{"compound": "F2 Fe1 O2 Sb1", "space_group": "C2/c, no. 15", "system": "pressure: 6 GPa", "method": "PBEsol", "net magnetization [μ_B/atom]": 0.0}